{"compound": "LaLuCu2Ni2", "space_group": "P-3m1", "system": "on the lattice of LaScCu2Ni2", "method": "r2SCAN", "mean nearest-neighbor separation [angstrom]": 2.586, "mean Lu-site bond distance (CN = 12) [angstrom]": 2.820}
{"compound": "Mg2ZnO3", "space_group": "I4/mmm", "system": "+1% biaxial strain in the (100) plane, other dimensions held", "method": "PBEsol", "mean nearest-neighbor separation [angstrom]": 2.124, "min. Mg–1NN distance [angstrom]": 2.119, "longest Mg–X distance (X = first-shell neighbor) [angstrom]": 2.131}
{"compound": "Al2IrCrO8", "space_group": "Cmmm", "system": "on the lattice of Sc2IrCrO8", "method": "r2SCAN", "mean nearest-neighbor separation [angstrom]": 1.979, "mean Al-site bond distance (CN = 6) [angstrom]": 2.024}
{"compound": "W3Pt", "space_group": "Pm-3n", "system": "+2% biaxial strain in the (001) plane, other dimensions held", "method": "r2SCAN", "mean nearest-neighbor separation [angstrom]": 2.605, "min. Pt–1NN distance [angstrom]": 2.816, "longest Pt–X distance (X = first-shell neighbor) [angstrom]": 2.857}
{"compound": "Nb3Fe2Cu", "space_group": "P4/mmm", "system": "on the lattice of Hf3Fe2Cu", "method": "PBEsol", "mean nearest-neighbor separation [angstrom]": 2.704, "average distance from the Nb site to its first coordination shell [angstrom]": 2.867}
{"compound": "HfTiMo2N2", "space_group": "Pm", "system": "+6.75% shear strain between [001] and [010]", "method": "r2SCAN", "mean nearest-neighbor separation [angstrom]": 2.075, "min. N–1NN distance [angstrom]": 2.058, "longest N–X distance (X = first-shell neighbor) [angstrom]": 2.219}
{"compound": "Au6InSn2", "space_group": "C2/m", "system": "+0.75% shear strain between [100] and [010]", "method": "PBEsol", "mean nearest-neighbor separation [angstrom]": 2.835, "min. In–1NN distance [angstrom]": 2.834, "longest In–X distance (X = first-shell neighbor) [angstrom]": 2.914}
{"compound": "Lu2Pb2O7", "space_group": "Fd-3m", "system": "on the lattice of Lu2Ru2O7", "method": "r2SCAN", "mean nearest-neighbor separation [angstrom]": 2.100, "mean Pb-site bond distance (CN = 6) [angstrom]": 2.070}
{"compound": "D019 Fe3Ga", "system": "+2% uniaxial strain along [0001], other dimensions held", "method": "PBEsol", "mean nearest-neighbor separation [angstrom]": 2.469, "min. Fe–1NN distance [angstrom]": 2.443, "longest Fe–X distance (X = first-shell neighbor) [angstrom]": 2.651}
{"compound": "HfV2In", "space_group": "P4/mmm", "system": "on the lattice of HfZr2In", "method": "r2SCAN", "mean nearest-neighbor separation [angstrom]": 3.143, "mean V-site bond distance (CN = 12) [angstrom]": 3.145}
{"compound": "AgAs2BiSe6", "system": "2D form", "method": "PBEsol", "mean nearest-neighbor separation [angstrom]": 2.441, "thickness between the outermost atoms [angstrom]": 3.584, "unit cell dimension a [angstrom]": 6.652, "mean As-site bond distance (CN = 4) [angstrom]": 2.391}
{"compound": "Pd2PtCd2O8", "space_group": "C2/m", "system": "on the lattice of Pd2PtZn2O8", "method": "r2SCAN", "mean nearest-neighbor separation [angstrom]": 1.980, "mean Cd-site bond distance (CN = 5) [angstrom]": 2.177}